DFT results

Q: What does ωB97M-V/C-PCM//B3LYP-D4 give for the aqueous oxidation of the Si-Si bond of SiF3-SiH3 (a cluster model of silicon) by H2O2 with HCl (3 further explicit waters, etchant at 1 mol/L, its parts already together, multistep oxidation) (remark: this method missed its lab check)?
A: The ΔG(separated reactants → reactant complex) at 25 °C is 29.9 kJ/mol, the ΔG_IM relative to the sum of the isolated reactants (adduct intermediate, T = 25 °C) is 61.3 kJ/mol, the relative Gibbs energy of transition state 2 (separated reactants = 0), formation of 2 Si–O bonds, cleavage of Si–Si and O–O, 25 °C is 73.1 kJ/mol and the Gibbs free energy change from the separated reactants to the product complex at 25 °C is -517.7 kJ/mol.

Task: estimate the ωB97M-V/SMD//B3LYP-D4 result for NH₃-assisted H₂O₂ oxidation of the Si–H bond in Si(SiH₃)(OH)₂-H in water (Si cluster model) (stepwise oxidation mechanism, with 3 additional explicit waters, etchant as a preformed complex at 1 M) (remark: this method missed its lab check).
Answer: ΔG(separated reactants → reactant complex) at 25 °C 25.6 kJ/mol, G(TS1) − G(separated reactants) for Si–O formation at 25 °C 52.4 kJ/mol, ΔG_IM relative to the sum of the isolated reactants (adduct intermediate, T = 25 °C) 27.3 kJ/mol, ΔG‡ of TS2 for H transfer with O–H formation, Si–H cleavage and O–O cleavage at 25 °C, measured from the separated reactants 76.8 kJ/mol and Gibbs free energy change from the separated reactants to the product complex at 25 °C -427.6 kJ/mol

Q: What does r²SCAN-D4/SMD//B3LYP-D4 give for Si–Ge scission in SiGe by F⁻(aq) with NH₄⁺(aq) (cluster model: SiH₃-GeH₃) (explicit solvation by 3 extra waters, 1 molar etchant in preassociated form, associative channel) (remark: this method missed its lab check)?
A: The ΔG(separated reactants → reactant complex) at 25 °C is 32.1 kJ/mol, the G(TS1) − G(separated reactants) for Si–F formation at 25 °C is 67.3 kJ/mol, the G_rel of the 1st intermediate (adduct, T = 25 °C, referenced to separated reactants) is 48.6 kJ/mol, the relative free energy of the bond-cleaved second intermediate bearing a new group on its center (25 °C, sum of isolated reactants set to zero) is 67.8 kJ/mol, the G_rel of intermediate 3 (bond cleaved, new substituent on the central atom, 25 °C, zero at isolated reactants) is 70.2 kJ/mol and the relative Gibbs energy of TS4 (hydrogen transfer, 25 °C, separated reactants taken as zero) is 68.9 kJ/mol.

Task: estimate the PBE0-D3(BJ)/SMD//B3LYP-D4 result for the Si-O bond cleavage of cluster Si(OSiH₃)(OH)₂-OH (modelling SiO₂) by aqueous OH⁻ (3 additional explicit water molecules, 1 M etchant, associative mechanism) (remark: this method missed its lab check).
Answer: ΔG(separated reactants → reactant complex) at 25 °C -19.3 kJ/mol, G(TS1) − G(separated reactants) for Si–O formation at 25 °C 39.4 kJ/mol, ΔG_IM relative to the sum of the isolated reactants (adduct intermediate, T = 25 °C) 11.6 kJ/mol, Gibbs free energy of TS2 (Si–O bond cleavage with H transfer) relative to the separated reactants at 25 °C 43.0 kJ/mol and Gibbs free energy change from the separated reactants to the product complex at 25 °C -19.2 kJ/mol

Task: estimate the LC-ωPBE-D3(BJ)/SMD//B3LYP-D4 result for the aqueous cleavage of the Si-C bond of Si(OH)F2-CH2SiH3 (a cluster model of SiC or SiCO) by OH⁻ with N(CH3)4⁺ (explicit solvation by 3 extra waters, 1 molar etchant in preassociated form, associative channel) (remark: this method missed its lab check).
Answer: ΔG(separated reactants → reactant complex) at 25 °C -30.9 kJ/mol, Gibbs energy change at 25 °C on going from the separated reactants to transition state 1 (Si-O formation accompanied by 2 H transfers) 28.4 kJ/mol, ΔG_IM relative to the sum of the isolated reactants (adduct intermediate, T = 25 °C) -35.4 kJ/mol, ΔG‡(TS2) with respect to the separated reactants for Si–C scission with H transfer at 25 °C 98.8 kJ/mol and Gibbs free energy change from the separated reactants to the product complex at 25 °C -130.2 kJ/mol

Q: What does ωB97M-V/SMD//B3LYP-D4 give for H₃PO₄-promoted Si–O bond cleavage by water in the titanium silicate cluster SiF₃-OTi(OH)₃ in aqueous solution (3 additional explicit water molecules, 1 M etchant, associative mechanism) (remark: this method missed its lab check; includes the metal's uptake of water; the metal may hold too few waters; forms with a further bridge, which can be much lower, were left out)?
A: The ΔG(separated reactants → reactant complex) at 25 °C is -9.4 kJ/mol, the G(TS1) − G(separated reactants) for Si–O formation at 25 °C is 21.1 kJ/mol, the G_rel of the 1st intermediate (adduct, T = 25 °C, referenced to separated reactants) is 0.1 kJ/mol, the TS2 free energy referenced to the free reactants (H-transfer step, T = 25 °C) is 1.9 kJ/mol, the Gibbs free energy change from the separated reactants to the second intermediate, an adduct, at 25 °C is -12.7 kJ/mol and the Gibbs free energy of TS3 (Si-O bond formation) relative to the separated reactants at 25 °C is 17.3 kJ/mol.

Q: What does PBE0-D3(BJ)/SMD//B3LYP-D4 give for HF attack on a Ga(OH)₂(H₂O)-AsH₂ cluster representing GaAs with Ga–As bond rupture in aqueous medium (2 additional explicit water molecules, 1 M etchant, pathway in which the metal first binds the incoming group) (remark: this method missed its lab check; includes the metal's uptake of water; the metal may hold too few waters)?
A: The ΔG(separated reactants → reactant complex) at 25 °C is -13.6 kJ/mol, the Gibbs energy of the first transition state relative to the separated reactants (Ga-F forms, Ga-O breaks and 2 H transfers, 25 °C) is 29.3 kJ/mol, the G(first intermediate) − G(separated reactants) at 25 °C (intermediate with the bond intact and a new non-water group on the metal) is -28.1 kJ/mol, the ΔG‡ of TS2 (3 H transfers) measured from the separated reactants at 25 °C is 39.8 kJ/mol, the Gibbs free energy change at 25 °C from the separated reactants to the second intermediate, with the bond intact and a new non-water ligand on the metal center is 8.1 kJ/mol and the Gibbs free energy change from the separated reactants to the product complex at 25 °C is -4.5 kJ/mol.

Q: What does LC-ωPBE-D3(BJ)/SMD//B3LYP-D4 give for the aqueous oxidation of the Si-B bond of SiH2(OH)-BH3⁻ (a cluster model of boron-doped silicon) by ClO⁻ (one-step oxidation pathway at c_etchant = 1 M, model with 3 additional explicit H₂O) (remark: this method missed its lab check; continuum solvation is poor at so high a charge)?
A: The ΔG(separated reactants → reactant complex) at 25 °C is 34.8 kJ/mol, the Gibbs energy of the transition state relative to the separated reactants (Si-O forms, B-O forms, Si-B breaks and O-Cl breaks, 25 °C) is 100.7 kJ/mol and the Gibbs free energy change from the separated reactants to the product complex at 25 °C is -431.6 kJ/mol.